rev-vdW-DF2//r2SCAN+rVV10 gives the reaction Al* + 3 F* + Ga(NMe2)3(g) → Al vacancy + AlF2(NMe2)(g) + GaF(NMe2)2(g) at a top Al atom (originally bonded to 5 F) on alpha-AlF3(11-20) (surface unit cell of 1.39 nm²) (remark: r2SCAN+rVV10 missed its lab check on which materials etch) a net reaction energy per atom removed of 3.67 eV. HSE06-D3(BJ)//r2SCAN+rVV10 gives the etch reaction 1/2 Al2O3(s) + 3 CH3OH(g) → Al(OCH3)3(g) + 1.5 H2O(g) of bulk crystalline Al2O3 (space group R-3c) (remark: only r2SCAN+rVV10 has a lab check's verdict) a net reaction energy per atom removed of 2.59 eV. HSE06-D3(BJ)//r2SCAN+rVV10 gives the reaction Hf* + 4 F* + 3 C2H6(g) → Hf vacancy + HfF(C2H5)3(g) + 3 HF(g) at a top Hf atom (originally bonded to 6 F) on HfF4(100) slab (surface unit cell of 1.52 nm²) (remark: r2SCAN+rVV10 missed its lab check on which materials etch) a net reaction energy per atom removed of 10.36 eV. rev-vdW-DF2//r2SCAN+rVV10 gives the reaction Hf* + 4 F* + Hacac(g) → Hf vacancy + HfF3(acac)(g) + HF(g) at a top Hf atom (originally bonded to already come out onto the surface, 6.3 Å from its site, and has 6 F) on fluorinated monoclinic HfO2(-111) surface at a F coverage of 18.3 nm⁻² (reconstructed surface, 1.31 nm² cell) (remark: r2SCAN+rVV10 missed its lab check on which materials etch; the surface has many rebuilt forms, and lower ones may exist; the surface is metastable, as it has a lower form) a net reaction energy per atom removed of 2.07 eV. ωB97M-V//r2SCAN+rVV10 predicts that the reaction Zr* + 4 F* + 3 SiCl4(g) → Zr vacancy + ZrFCl3(g) + 3 SiFCl3(g) at a top Zr atom (originally bonded to 6 F) on beta-ZrF4 (-111) (surface unit cell of 1.80 nm²) (remark: r2SCAN+rVV10 missed its lab check on which materials etch) has a net reaction energy per atom removed of 1.84 eV.